Simulation summary

According to DFT-HSE06, the Ni(Si) defect in Si (charge -1, spin 1/2, about Cs symmetry, nucleus: Si with 4 Si at 2.36 Å, 5.98 Å from the atom with the most spin, mean of 2 alike) (remark: not the lowest state that a search found; the ground state is unsure; the isotropic part lacks core polarization) has a principal ²⁹Si hyperfine value (smallest in size) of -16.8 MHz, a principal ²⁹Si hyperfine value (middle in size) of -17.3 MHz and a principal ²⁹Si hyperfine value (largest in size) of -25.9 MHz.

According to rev-vdW-DF2, C2H2 on Si-terminated MnP-type RhSi(011), axes b < a < c (remark: this method missed its lab check on binding energies) has a harmonic free energy of adsorption at 10 Pa (200 °C) of -0.89 eV, a harmonic free energy of adsorption at 10 Pa (300 °C) of -0.62 eV and a harmonic free energy of adsorption at 10 Pa (400 °C) of -0.36 eV.

According to r²SCAN ΔSCF on r²SCAN+rVV10 geometries, an Al atom (in CH3AlCl; bonded to C and Cl, and to Co and 2 Si of the surface) of reacted AlMe2Cl (split into CH3AlCl (on Co and Si) and CH3 (on Si)) on bare CoSi2(111) slab whose topmost trilayer is Si–Co–Si (areal coverage of 0.91 per square nanometer) (remark: not checked against measurements; other products may be lower) has a core-level Al 2p3/2 binding-energy shift (relative to Al bonded to 2 C and Cl in gaseous AlMe2Cl, after adding the adsorbate-free surface's work function) of -2.01 eV, an initial-state part of the Al 2p3/2 shift (relative to Al bonded to 2 C and Cl in gaseous AlMe2Cl, after adding the adsorbate-free surface's work function) of 1.12 eV and a final-state (screening) part of the Al 2p3/2 shift (relative to Al bonded to 2 C and Cl in gaseous AlMe2Cl, after adding the adsorbate-free surface's work function) of -3.13 eV.

At the DFT-r2SCAN level, a Zn atom (bonded to 4 O; 3.01 Å from the defect) at an O vacancy holding one H (charge +1; as H on metal; the missing O was bonded to 1 In and 2 Zn; nearest metals Zn at 1.8 Å, In at 2.2 Å, Zn at 2.3 Å, In at 2.8 Å and Ga at 3.1 Å) in a-InGaZnO4 obtained at a quenching rate of 270 K ps⁻¹ (remark: such values missed their lab check; a learned potential made the glass; includes a lasting rearrangement of the glass) shows a quadrupole coupling C_Q of ⁶⁷Zn of 22.9 MHz and a field-gradient asymmetry η of 0.14.

According to DFT (LDA), Mg-doped wurtzite ZnO with Mg on 50% of cation sites ((0001) growth plane, 0% biaxial strain, disorder represented by a single quasi-random Zn24Mg24O48 supercell) (remark: not checked against measurements) has a lattice constant a of 3.215 Å and a lattice constant c of 5.092 Å.

According to r²SCAN on r²SCAN+rVV10 geometries, a freestanding (001)-oriented nonpolar Pbcn ZrO2 thin film with a thickness of 6 cation layers (indexing cell 5.0 Å × 5.6 Å × 5.2 Å, H2O uptake of 2 per 28 Å² per side) (remark: not checked against measurements; the Pbcn crystal isn't quite a minimum; it may have no barrier to the lower form; sensitive to the arrangement of H; only metastable) has a magnitude of the difference between its faces' vacuum levels of 0.00 eV.

According to ωB97M-V/SMD//B3LYP-D4, Si–O bond rupture in Si(OH)3-OH on reaction with HF in aqueous medium (1 M etchant, 2 more waters treated explicitly, associative channel) (remark: this method missed its lab check) has an electronic energy of the reactant complex relative to the separated reactants of -35.4 kJ/mol, an electronic energy of the first transition state relative to the separated reactants (Si-F forms and 2 H transfers) of 1.6 kJ/mol, an electronic energy of the first intermediate relative to the separated reactants (adduct) of -15.8 kJ/mol, an electronic energy of the second transition state relative to the separated reactants (2 H transfers) of -13.2 kJ/mol, an electronic energy of the second intermediate relative to the separated reactants (adduct) of -46.7 kJ/mol and an electronic energy of the third transition state relative to the separated reactants (Si-O breaks) of -39.1 kJ/mol.

According to r²SCAN+rVV10, Sc-doped wurtzite GaN with Sc on 41.7% of cation sites ((0001) growth plane, 0% biaxial strain, disorder represented by a single quasi-random Ga28Sc20N48 supercell) (remark: not checked against measurements) has an electromechanical coupling kt² of 13.9 %.

At the PBEsol molecular dynamics level, one impact of a neutral 15 eV Ar atom on single-layer MoS2 nanosheet (incident along the normal, on a line that passes 1.44 Å from S at the top and 1.89 Å from S at the top, slab at 0 K) (remark: not checked against measurements; one trajectory, not a mean) shows a number of the slab's bonds left broken of 0.00.

At the DFT-HSE06 level, F at an interstitial site in amorphous In-Zn oxide (In:Zn = 1:1 at. ratio) (fluoride site in the -1 state, cation–F distances 2.07 Å (Zn), 2.27 Å (In), 2.50 Å (Zn), EF at the CB edge, vs. ½F2) (remark: a learned potential made the glass; not checked against measurements; one site in one model) shows a formation energy (charge -1) of -2.81 eV.

At the r²SCAN+rVV10 level, the etch step CF3I(g) → CF3 (on 1 Hf and 1 O) + I (on 1 Hf) (CF3I breaking its C-I bond) on bare amorphous HfO2 (1.19 nm² cell) (remark: not checked against measurements; one patch of a glass that a learned potential made) shows an activation barrier (from the adsorbed state) of 1.74 eV, a transition-state energy (relative to the separated reactants) of 0.80 eV and a reverse barrier of 3.03 eV.

According to r²SCAN+rVV10//rev-vdW-DF2, SiClOH bound to the silicon-terminated (10-11) face of hexagonal-phase MoSi2 (remark: the same calculation in rev-vdW-DF2 missed its lab check) has a formation energy (against H2O(g), SiH4(g), HCl(g) and H2(g)) of -2.82 eV.